{"compound": "Eu1 K4 P2 S8", "space_group": "Ibam, orthorhombic", "method": "r2SCAN+rVV10 shifted to the HSE06 gap", "theoretical absorption onset energy minus bandgap [eV]": 0.02, "direct absorption edge (α = 10 μm⁻¹) [eV]": 5.36, "direct absorption coefficient at 589 nm [per μm]": 0.00, "ideal solar cell efficiency η (thickness L = 0.5 μm, direct absorption) [%]": 8.8}
{"compound": "Cs3 Pa1 Se8", "space_group": "I-42m, tetragonal", "method": "r2SCAN+rVV10 shifted to the HSE06 gap", "theoretical absorption onset energy minus bandgap [eV]": 0.04, "direct absorption edge (α = 10 μm⁻¹) [eV]": 2.47, "direct absorption coefficient at 589 nm [per μm]": 0.00, "ideal solar cell efficiency η (thickness L = 0.5 μm, direct absorption) [%]": 15.1}
{"compound": "N4 Sr1 Zn1 Zr2", "space_group": "Cmcm, orthorhombic", "method": "r2SCAN shifted to the HSE06 gap", "theoretical absorption onset energy minus bandgap [eV]": 0.46, "direct absorption edge (α = 10 μm⁻¹) [eV]": 2.81, "direct absorption coefficient at 589 nm [per μm]": 4.8, "ideal solar cell efficiency η (thickness L = 0.5 μm, direct absorption) [%]": 19.1}
{"compound": "Al1 Pt2 Sb1 Zr2", "space_group": "I-42d, tetragonal", "method": "r2SCAN shifted to the HSE06 gap", "theoretical absorption onset energy minus bandgap [eV]": 0.14, "direct absorption edge (α = 10 μm⁻¹) [eV]": 2.10, "direct absorption coefficient at 589 nm [per μm]": 10, "ideal solar cell efficiency η (thickness L = 0.5 μm, direct absorption) [%]": 27.4}
{"compound": "Ba1 Ge2 Mn1 S6", "space_group": "C2/c, monoclinic", "method": "r2SCAN shifted to the HSE06 gap", "theoretical absorption onset energy minus bandgap [eV]": 0.37, "direct absorption edge (α = 10 μm⁻¹) [eV]": 3.18, "direct absorption coefficient at 589 nm [per μm]": 0.00, "ideal solar cell efficiency η (thickness L = 0.5 μm, direct absorption) [%]": 7.2}
{"compound": "SrPb5S6", "space_group": "C2/m", "method": "r2SCAN shifted to the HSE06 gap + SOC", "theoretical absorption onset energy minus bandgap [eV]": 0.18, "direct absorption edge (α = 10 μm⁻¹) [eV]": 1.70, "direct absorption coefficient at 589 nm [per μm]": 22, "ideal solar cell efficiency η (thickness L = 0.5 μm, direct absorption) [%]": 27.8}
{"compound": "Cl6 H1 Ru1", "space_group": "C2/m, monoclinic", "method": "r2SCAN+rVV10 shifted to the HSE06 gap", "theoretical absorption onset energy minus bandgap [eV]": 0.22, "direct absorption edge (α = 10 μm⁻¹) [eV]": 1.87, "direct absorption coefficient at 589 nm [per μm]": 21, "ideal solar cell efficiency η (thickness L = 0.5 μm, direct absorption) [%]": 24.6}
{"compound": "Pb1 Sr3 Te4", "space_group": "Pmmm, orthorhombic", "method": "r2SCAN shifted to the HSE06 gap + SOC", "theoretical absorption onset energy minus bandgap [eV]": 0.10, "direct absorption edge (α = 10 μm⁻¹) [eV]": 1.87, "ideal solar cell efficiency η (thickness L = 0.5 μm, direct absorption) [%]": 25.0}
{"compound": "ordered FeSe0.5S1.5", "space_group": "Pm, monoclinic", "method": "r2SCAN shifted to the HSE06 gap", "theoretical absorption onset energy minus bandgap [eV]": 0.48, "direct absorption edge (α = 10 μm⁻¹) [eV]": 2.48, "direct absorption coefficient at 589 nm [per μm]": 0.00, "ideal solar cell efficiency η (thickness L = 0.5 μm, direct absorption) [%]": 11.1}
{"compound": "Al1 Ge1 Na1 Se3", "space_group": "P21/m, monoclinic", "method": "r2SCAN+rVV10 shifted to the HSE06 gap", "theoretical absorption onset energy minus bandgap [eV]": 0.24, "direct absorption edge (α = 10 μm⁻¹) [eV]": 2.45, "direct absorption coefficient at 589 nm [per μm]": 2.7, "ideal solar cell efficiency η (thickness L = 0.5 μm, direct absorption) [%]": 21.9}
{"compound": "La4NiAl3O12", "space_group": "I4/mmm", "method": "r2SCAN+U shifted to the HSE06 gap", "theoretical absorption onset energy minus bandgap [eV]": 0.24, "direct absorption edge (α = 10 μm⁻¹) [eV]": 3.26, "direct absorption coefficient at 589 nm [per μm]": 0.00, "ideal solar cell efficiency η (thickness L = 0.5 μm, direct absorption) [%]": 7.9}
{"compound": "K1 La1 Pb2 Se4", "space_group": "P2/m, monoclinic", "method": "r2SCAN shifted to the HSE06 gap + SOC", "theoretical absorption onset energy minus bandgap [eV]": 0.39, "direct absorption edge (α = 10 μm⁻¹) [eV]": 2.39, "direct absorption coefficient at 589 nm [per μm]": 5.3, "ideal solar cell efficiency η (thickness L = 0.5 μm, direct absorption) [%]": 24.8}